First-principles data

crystal  space group  case  theory  remark  result
aminated m-HfO$_2$(001) (3.8 μ-NH$_2$ nm⁻², 3.8 μ-OH nm⁻²)  -  C atom (bonded to 2 C and N) of intact adsorbed aniline, at a coverage of 0.95/nm²  HSE06 ΔSCF on r2SCAN+rVV10 geometries  not checked against measurements; the surface is metastable, as it has a lower form  core-level C 1s binding-energy shift (relative to C bonded to N and 2 C in gaseous aniline) -0.67 eV
NO adsorbed on Si0.5Ge0.5(100)-(2×1), with one H on each dimer atom  -  coverage 0.82 per nm², reacted: its N on 1 Ge and 1 Si, inserted into a surface bond, and in the surface 1 Ge-Si bond opened  HSE06-D3//r2SCAN+rVV10  not checked against measurements; one random arrangement of the alloy; other products may be lower  reactive adsorption energy from the gas (negative if exothermic) -0.92 eV
α-quartz O$_2$Si  -  Mg interstitial  HSE06  -  distance from the Mg atom to its nearest neighbour, O (charge +2) 2.00 Å; distance from the Mg atom to its nearest neighbour, O (charge 0) 1.82 Å
amorphous In-Zn oxide (In:Zn = 1:1)  -  In atom (bonded to 6 O; to 5 O without the defect; 3.38 Å from the defect) at interstitial H (charge -1; as H on metal; nearest metals In at 1.7 Å, In at 1.9 Å, In at 2.7 Å, In at 2.8 Å and In at 3.4 Å)  HSE06 on r2SCAN geometries  such values missed their lab check, which had only other elements; a learned potential made the glass; usually not the lowest form at this charge  quadrupole coupling C_Q of ¹¹⁵In 320 MHz
otherwise H-covered Si0.75Ge0.25(001)-2×1, strained to the lattice of Si (−1.0%)  -  reaction SiH2Cl2(g) → SiH2Cl* + Cl* (dissociative adsorption) at the two atoms of one dimer (bare Si and bare Si), 2.36 nm² cell  transition-state theory on rev-vdW-DF2//r2SCAN+rVV10  r2SCAN+rVV10 missed its lab check on barriers; one random arrangement of the alloy  log10 of the rate of crossing the barrier in s⁻¹ (from the gas at 1 Torr, per free site, 400 °C) 2.7; log10 of the rate of crossing the barrier in s⁻¹ (from the gas at 1 Torr, per free site, 600 °C) 2.4; log10 of the rate of crossing the barrier in s⁻¹ (from the gas at 1 Torr, per free site, 800 °C) 2.3; log10 of the rate of crossing the barrier in s⁻¹ (from the gas at 1 Torr, per free site, 1000 °C) 2.2; log10 of the rate constant of crossing the barrier in s⁻¹ (from the adsorbed state, 400 °C) 11.1; log10 of the rate constant of crossing the barrier in s⁻¹ (from the adsorbed state, 600 °C) 11.2
diamond cubic Si  Fd-3m  B on Si's site next to a vacancy of Si, net spin 0 μB at charge +1 and 1 μB at charge 0  DD-r2SCAN  -  mass-weighted displacement ΔQ between the charge states (+1/0) 3.30 amu^½ Å; largest displacement of an atom between the charge states (+1/0) 0.33 Å
amorphous InGaZnO_x (In/Ga/Zn molar ratio 4/2/3)  -  Zn atom (bonded to 4 O at 1.89 to 2.03 Å), non-defective cell, melt-quench realization 6  r2SCAN  such values missed their lab check; a learned potential made the glass  quadrupole coupling C_Q of ⁶⁷Zn 24.7 MHz; field-gradient asymmetry η 0.20
gas-phase dissociation EtPO3H2 → PO(OH)2 + C2H5  -  parent molecule: ethylphosphonic acid  B2GP-PLYP-D3(BJ)//ωB97X-D3(BJ)  not checked against measurements  bond dissociation energy at 0 K 3.79 eV
gas-phase dissociative ionization e⁻ + 4-MeOC6H4NH2 → C7H8NO (SMILES COc1ccc([NH])cc1) + H⁺ + 2 e⁻  -  parent molecule: 4-methoxyaniline  r2SCAN-D4//ωB97X-D3(BJ)  -  thermochemical threshold energy at 0 K 17.14 eV
low-density amorphous structure of InGaZnO$_4$ at 5.53 grams per cubic centimetre  -  In atom (bonded to 5 O; 3.86 Å from the defect) at interstitial H (charge -1; as H on metal; nearest metals In at 1.8 Å, In at 2.0 Å, In at 3.3 Å, Zn at 3.4 Å and Ga at 3.4 Å)  r2SCAN  such values missed their lab check, which had only other elements; a learned potential made the glass; usually not the lowest form at this charge  quadrupole coupling C_Q of ¹¹⁵In -129 MHz; field-gradient asymmetry η 0.45
clean TiN(100) surface  -  reaction HfCp2Cl2 → C10H9Cl2Hf* + H* (by C-H scission, with the H going to the surface's N; HfCp2Cl2 = dichlorobis(cyclopentadienyl)hafnium), 1.16 nm² periodic slab, gas held at 10 Pa  transition-state theory on optB88-vdW//r2SCAN+rVV10  r2SCAN+rVV10 missed its lab check on sticking probabilities; with estimated vibrations  log10 of the rate constant of the reaction from the adsorbed state in s⁻¹ (250 °C) 4.1
polar orthorhombic (Pca21) ZrO$_2$ with Y on 6.25% of the cation sites and compensating vacancies on 1.56% of the O sites  -  (001) film with ε$_{xx}$ = ε$_{yy}$ = -1% in the film plane, one Zr$_{30}$Y$_2$O$_{63}$ SQS supercell, homogeneous reversal, former spacer layers carrying the polarization afterwards and former polar layers acting as spacers  HSE06 on r2SCAN+rVV10 geometries  not checked against measurements  switching barrier 33.7 meV per formula unit
amorphous Si$_3$N$_4$ functionalized with NH$_2$ (4.3/nm²) and NH (4.3/nm²)  -  etch step (*N)3SiF + HF(g) → (*N)2SiF2 + *NH (HF breaking the Si-N back bond), reacting Si: initial d(Si-F) = 1.60 Å, d(Si-N) = 1.73, 1.76, 1.78 Å, 1.78 Å bond broken, 1.16 nm² supercell  r2SCAN+rVV10  one patch of a glass that a learned potential made; one site of one small amorphous model; the surface is metastable, as it has a lower form  Si-F distance at the transition state (a bond that the reaction forms) 2.23 Å; N-H distance at the transition state (a bond that the reaction forms) 1.23 Å; F-H distance at the transition state (a bond that the reaction breaks) 1.19 Å; Si-N distance at the transition state (a bond that the reaction breaks) 1.92 Å; lower bound on the transition state's imaginary frequency 498 cm-1
bare Ru(0001)  -  reaction [C5H7O2]* + Ru(PhEt)(Et-chd) → [C5H7O2]Ru(PhEt)* + Et-chd (Ru(PhEt)(Et-chd) = (1-ethyl-1,4-cyclohexadiene)(ethylbenzene)ruthenium) at a full inhibitor layer of acetylacetone (enol) (bound by Hacac → C5H7O2* + ½ H2; 2.5 per nm²), 1.57 nm² cell  optB88-vdW//r2SCAN+rVV10  not checked against measurements  reaction energy (from the separated reactants to the separated products) 1.09 eV
gas-phase reaction SiCl4 + H2S → SiCl3(SH) + HCl  -  -  transition-state theory on CCSD(T)//PBE0-D3(BJ)  not checked against measurements; the barrier from the reactants' complex may be much higher  log10 of the rate per molecule in s⁻¹ under 100 Pa of the co-reactant (200 °C) -15.8; log10 of the rate per molecule in s⁻¹ under 100 Pa of the co-reactant (300 °C) -12.5; log10 of the rate per molecule in s⁻¹ under 100 Pa of the co-reactant (400 °C) -10.1
RhH(PF$_3$)$_2$* → RhH(PF$_3$)* + PF$_3$* on Rh(111)  -  -  harmonic transition-state theory on rev-vdW-DF2  this method missed its lab check on barriers; a bond is so stretched that an adsorbate may be little more than its pieces; a ligand is bound by another atom than usual  log10 of the forward rate constant in s⁻¹ (200 °C) 12.0; log10 of the forward rate constant in s⁻¹ (300 °C) 12.1; log10 of the forward rate constant in s⁻¹ (400 °C) 12.2
cadmoselite (CdSe)  -  Cu interstitial  HSE06  -  distance from the Cu atom to its nearest neighbour, Se (charge +1) 2.43 Å
NiSi2  -  A step (close-packed, with a square microfacet) on the (111) surface, fluorite structure, unreconstructed, terrace ending in a whole Si-Ni-Si layer, one layer high, from the vicinal (113) surface with terraces 5.5 Å wide, second lowest-energy edge termination in PBEsol at midway chemical potentials, whose least coordinated atom is Si with 5 neighbours, with 1 more Si atom per period than the crystal and its terraces would have  r2SCAN+rVV10 on rescaled PBEsol geometries  this method missed its lab check  step formation energy per period (chemical potentials midway between the pure elements' limits) 1150 meV; step formation energy per length (chemical potentials midway between the pure elements' limits) 302.5 meV/Å; step formation energy per period (Ni-rich, at pure Ni's chemical potential) 1421 meV; step formation energy per period (Si-rich, at pure Si's chemical potential) 878 meV
BaCu$_2$P$_4$  Fddd  crystal structure from r²SCAN, cell edges a, b, c in order of increasing length  r2SCAN + SOC + Boltzmann transport with a constant mean free path  not checked against measurements  transverse orbital magnetoresistance Δρ/ρ (averaged over three axes, with field times mean free path at 100 T nm) 1.8 %; transverse orbital magnetoresistance Δρ/ρ (averaged over three axes, with field times mean free path at 1000 T nm) 88 %; longitudinal orbital magnetoresistance Δρ/ρ (averaged over three axes, with field times mean free path at 100 T nm) 0.24 %; longitudinal orbital magnetoresistance Δρ/ρ (averaged over three axes, with field times mean free path at 1000 T nm) 5.8 %
one Fe atom on free-standing monolayer 1T-HfS2 with one S vacancy in the upper face  -  -  HSE06+rVV10 on r2SCAN+rVV10 geometries  the same calculation in r2SCAN+rVV10 missed its lab check  binding energy (at its deepest site, against the free atom, positive if bound) 2.90 eV; energy relative to the free atom (at the transition state for passing through) -1.14 eV; energy relative to an adatom on the pristine sheet (at its deepest site) -0.21 eV; energy relative to an adatom on the pristine sheet (at the transition state for passing through) 1.55 eV
amorphous Al2O3 with 7.2 OH per nm²  -  reaction [C2H3O2]* + MoCl5 → Cl* + [C2H3O2]MoCl4* at a full inhibitor layer of acetic acid (bound by AcOH + OH* → C2H3O2* + H2O; 5.4 per nm²), 1.11 nm² cell  rev-vdW-DF2//r2SCAN+rVV10  not checked against measurements; an unconfirmed saddle; one patch of a glass that a learned potential made; other bonds change too; the reference layer relaxed to a lower form; the slab has a lower form  transition-state energy (relative to the separated reactants) 1.12 eV; activation barrier (from the adsorbed state) 2.06 eV
SiBr$_3$N(CH$_3$)$_2$ surface species on a Mo$_5$Si$_3$(110) slab with silicon termination  -  -  rev-vdW-DF2  this method missed its lab check on binding energies  harmonic free energy of adsorption at 10 Pa (200 °C) 0.76 eV; harmonic free energy of adsorption at 10 Pa (300 °C) 1.04 eV; harmonic free energy of adsorption at 10 Pa (400 °C) 1.32 eV
clean RuAl(110) surface after uptake of 16.0 Br atoms/nm²  -  in-plane supercell area: 1.00 nm2  r2SCAN+rVV10  a rebuilt layer, which a real surface needn't reach; r2SCAN+rVV10's magnetism here may be an artefact  number of broken back bonds in the cell 12
(110)-oriented TiO$_2$/SnO$_2$ superlattice in the rutile structure  -  1:3 cation layers per repeat, no external stress  r2SCAN+rVV10  not checked against measurements  energy relative to 0.25 rutile TiO2 + 0.75 rutile SnO2 60.2 meV per formula unit
gaseous PtH2Cl2(CO)  -  -  ωB97X-D3(BJ)  a species has a lower, rearranged form  dipole moment 2.16 D
L21 AlCu$_2$Zr  -  DFT-r2SCAN optimised crystal structure  HSE06 + Boltzmann transport with a constant mean free path  not checked against measurements  transverse orbital magnetoresistance Δρ/ρ (averaged over three axes, with field times mean free path at 100 T nm) 0.19 %; transverse orbital magnetoresistance Δρ/ρ (averaged over three axes, with field times mean free path at 1000 T nm) 11 %; longitudinal orbital magnetoresistance Δρ/ρ (averaged over three axes, with field times mean free path at 100 T nm) 0.26 %; longitudinal orbital magnetoresistance Δρ/ρ (averaged over three axes, with field times mean free path at 1000 T nm) 14 %
free-standing (111) slab of nonpolar orthorhombic (Pbcn) ZrO$_2$ with 5 cation layers  -  both surfaces with 2 × (2 F in place of one O) per 48 Å² cell each, indexed to a 5.0 Å × 5.6 Å × 5.2 Å cell  PBEsol on r2SCAN+rVV10 geometries  not checked against measurements; the Pbcn crystal isn't quite a minimum  surface energy (mean of both faces, relative to the crystal and free HF and H2O at 0 K) -0.3 J/m²; energy relative to the bulk monoclinic (P21/c) phase and free HF and H2O at 0 K 81.0 meV per cation; energy change from the bare film (per O replaced by 2 F, taking up HF and giving off H2O, negative if favorable) -2.259 eV; magnitude of the difference between its faces' vacuum levels 0.00 eV
HfZrO4  Pc  F on O's site next to F on O's site, polar orthorhombic phase, Hf and Zr in alternate (001) planes, charge -2, on the O site with 2 Zr at 2.04 to 2.16 Å and 1 Hf at 2.13 Å and the O site with 2 Zr at 2.03 to 2.16 Å and 1 Hf at 2.13 Å  r2SCAN  -  Bader charge of Hf (one atom 2.9 Å from the defect's centre) 2.65 e; Bader charge of O (mean over 2 atoms 3.2 Å from the defect's centre) -1.32 e; Bader charge of O (one atom 3.3 Å from the defect's centre) -1.32 e; Bader charge of Zr (one atom 3.5 Å from the defect's centre) 2.65 e; Bader charge of O (one atom 3.6 Å from the defect's centre) -1.32 e; Bader charge of O (mean over 2 atoms 3.8 Å from the defect's centre) -1.33 e
alpha-GaN  -  vacancy-H pair ($\mathrm{V_{N}}$–$\mathrm{H_{i}}$), charge 0, Cs symmetry, local vibrational mode: the 3rd highest of 3, a bend or wag of H across its bonds to Ga and Ga  PBEsol at r2SCAN's lattice  -  harmonic wavenumber 756 cm-1
diamond-cubic Ge  -  diffusion of interstitial S, path: the lowest for long-range travel, charge 0  HSE06  the same calculation in r2SCAN missed its lab check  migration volume (positive if pressure raises the barrier) 3.3 Å³; slope of the migration barrier with tensile biaxial strain in the (001) plane (minimum over orientations) -64 meV/%; slope of the migration barrier with tensile biaxial strain in the (001) plane (maximum over orientations) 50 meV/%; slope of the migration barrier with tensile strain under uniaxial stress along [110] (minimum over orientations) -67 meV/%; slope of the migration barrier with tensile strain under uniaxial stress along [110] (maximum over orientations) 45 meV/%
Zr-doped wurtzite GaN with Zr on 18.8% of cation sites and charge-compensating vacancies on 6.25% of cation sites  -  single-domain, fully relaxed Ga$_{36}$Zr$_9$N$_{48}$ supercell, one special quasi-random structure  PBEsol  not checked against measurements  piezoelectric constant e33 0.78 C/m²; piezoelectric constant e31 -0.16 C/m²; piezoelectric constant e15 -0.37 C/m²; piezoelectric constant e31,f of a clamped film -0.43 C/m²
O-deficient La-doped monoclinic Hf$_{0.5}$Zr$_{0.5}$O$_2$ (P21/c), 6.25% of cations replaced by La, 1.56% of O sites vacant to balance the dopant and 1.56% more vacant and uncompensated  -  cell and ions relaxed to zero stress, single Hf$_{15}$Zr$_{15}$La$_2$O$_{62}$ SQS cell  r2SCAN+rVV10  not checked against measurements  shortest edge of the pseudocubic cell 5.118 Å; middle edge of the pseudocubic cell 5.240 Å; longest edge of the pseudocubic cell 5.283 Å